1. Nb₂Mn₃Ge [P6₃/mmc]: PBEsol+DMFT maximum dynamically screened moment of a d shell in the paramagnetic state 1.292 μ_B, maximum equal-time d-shell moment 2.362 μ_B
2. Cu₂TlAlSe₄ [I4̄2m], Ni_Cu, 1 in every 8 substituted: PBEsol+DMFT maximum dynamically screened moment of a d shell in the paramagnetic state 0.901 μ_B, maximum equal-time d-shell moment 1.030 μ_B
3. TaRu2In [P4/mmm]: PBEsol+DMFT maximum dynamically screened moment of a d shell in the paramagnetic state 0.067 μ_B, maximum equal-time d-shell moment 1.470 μ_B, quasi-particle mass in units of the bare band mass 1.170
4. Fe₂RhAu, slab model of the (100) surface, ~8 Å slab cut parallel to {110} of the tetragonal parent structure, with Zn occupying the outermost Au sites: PBEsol+DMFT maximum dynamically screened moment of a d shell in the paramagnetic state 2.736 μ_B, maximum equal-time d-shell moment 2.878 μ_B
5. Hf₂TiGa₂ [P4/mbm], (100) slab, 6.9 Å thick film: PBEsol+DMFT maximum dynamically screened moment of a d shell in the paramagnetic state 0.684 μ_B, maximum equal-time d-shell moment 1.734 μ_B, quasi-particle mass in units of the bare band mass 1.294
6. Zr2Ir2CoNiAl2 [P-4m2]: PBEsol+DMFT maximum dynamically screened moment of a d shell in the paramagnetic state 0.796 μ_B, maximum equal-time d-shell moment 1.554 μ_B
7. Co₄GaSe₈ [F4̄3m], (001) slab, 5.0 Å thick film: PBEsol+DMFT maximum dynamically screened moment of a d shell in the paramagnetic state 0.413 μ_B, maximum equal-time d-shell moment 1.502 μ_B, quasi-particle mass in units of the bare band mass 1.547
8. LaScNiS₃ [P2₁/m]: PBEsol+DMFT maximum dynamically screened moment of a d shell in the paramagnetic state 0.141 μ_B, maximum equal-time d-shell moment 0.984 μ_B
9. Sc2Pt9Ni [P4/mmm]: PBEsol+DMFT maximum dynamically screened moment of a d shell in the paramagnetic state 0.447 μ_B, maximum equal-time d-shell moment 1.044 μ_B
10. Sr₂Ag₂NiO₂Se₂ [I4/mmm], (100) slab, 7.9 Å thick film: PBEsol+DMFT maximum dynamically screened moment of a d shell in the paramagnetic state 1.624 μ_B, maximum equal-time d-shell moment 1.721 μ_B
11. Ca₂Rh₃Zn [R3̄m]: PBEsol+DMFT maximum dynamically screened moment of a d shell in the paramagnetic state 0.116 μ_B, maximum equal-time d-shell moment 1.087 μ_B
12. ZrCoSi [Pnma]: PBEsol+DMFT maximum dynamically screened moment of a d shell in the paramagnetic state 0.170 μ_B, maximum equal-time d-shell moment 1.414 μ_B, quasi-particle mass in units of the bare band mass 1.214
13. Fe4CoAl2 [R-3m], Hg substituting for Al, 1 in 8: PBEsol+DMFT maximum dynamically screened moment of a d shell in the paramagnetic state 1.987 μ_B, maximum equal-time d-shell moment 2.418 μ_B
14. VNi₁₄Ge [P4/mmm], Va_Ni⁰ (site 2 of 5), supercell size: 32 atoms: PBEsol+DMFT maximum dynamically screened moment of a d shell in the paramagnetic state 0.343 μ_B, maximum equal-time d-shell moment 1.916 μ_B
15. YMn₂Ge₂ [I4/mmm]: PBEsol+DMFT maximum dynamically screened moment of a d shell in the paramagnetic state 2.195 μ_B, maximum equal-time d-shell moment 2.776 μ_B
16. Ti₆C₃S₂ [C2/m]: PBEsol+DMFT maximum dynamically screened moment of a d shell in the paramagnetic state 0.103 μ_B, maximum equal-time d-shell moment 1.565 μ_B, quasi-particle mass in units of the bare band mass 1.172
17. Cr₂Mn, slab model of the (0001) surface, parent-cubic {111} orientation, with a thickness of about 12 Å: PBEsol+DMFT maximum dynamically screened moment of a d shell in the paramagnetic state 0.683 μ_B, maximum equal-time d-shell moment 2.232 μ_B, quasi-particle mass in units of the bare band mass 1.495
18. Cu₂MnSiSe₄ [I4̄2m], Liᵢ⁰, supercell size: 32 atoms: PBEsol+DMFT maximum dynamically screened moment of a d shell in the paramagnetic state 4.790 μ_B, maximum equal-time d-shell moment 4.813 μ_B
19. braggite (PdPt₃S₄), Bi_S, 1 in every 16 substituted: PBEsol+DMFT (remark: doubtful: a reported test of magnetic order or of stability may not show what is said of it) maximum dynamically screened moment of a d shell in the paramagnetic state 0.035 μ_B, maximum equal-time d-shell moment 0.832 μ_B
20. FeAg₃F₇ [Cmmm], Vac_Ag⁰ (8-fold site), supercell size: 33 atoms: PBEsol+DMFT (remark: not the ground state) maximum dynamically screened moment of a d shell in the paramagnetic state 4.810 μ_B, maximum equal-time d-shell moment 4.828 μ_B
21. inverse Heusler Fe₂CoGe, Mn_Fe (next to 4 Co and 4 Fe), 1 in every 16 substituted: PBEsol+DMFT maximum dynamically screened moment of a d shell in the paramagnetic state 3.313 μ_B, maximum equal-time d-shell moment 3.517 μ_B
22. Hf₂Ir₂CoNiAl₂ [P4̄m2]: PBEsol+DMFT maximum dynamically screened moment of a d shell in the paramagnetic state 0.699 μ_B, maximum equal-time d-shell moment 1.515 μ_B, quasi-particle mass in units of the bare band mass 1.772
23. Ca₂RhPdN [P4/mmm], O_N, 1 in every 6 substituted: PBEsol+DMFT maximum dynamically screened moment of a d shell in the paramagnetic state 0.094 μ_B, maximum equal-time d-shell moment 1.200 μ_B
24. Y₂Ir₄RhB₄ [Fmmm], C_B, dopant: C, 25%: PBEsol+DMFT maximum dynamically screened moment of a d shell in the paramagnetic state 0.045 μ_B, maximum equal-time d-shell moment 1.242 μ_B